crystal, symmetry, functional, result
Mn₃In₂Br₈, "C2/m, #12", r2SCAN+U+rVV10, electron mass (at 9° from the normal to the bc plane) 2.4 m_e; electron mass (at 9° from c) 3.9 m_e; electron mass (along b) 5.8 m_e
LiTaO3, R3m, r²SCAN, electron mass (in the ab plane) 1.1 m_e; electron mass (along c) 0.93 m_e
Ag2AuNpO6, C2/m, r²SCAN, electron mass (along b) 1.3 m_e; electron mass (along c) 1.5 m_e; electron mass (normal to the bc plane) 34 m_e
C₄H₁₄O₈P₂Zn, "C2/c, #15", r2SCAN+rVV10, electron mass (at 3° from the normal to the ab plane) 0.84 m_e; electron mass (along b) 0.89 m_e; electron mass (at 3° from a) 2.1 m_e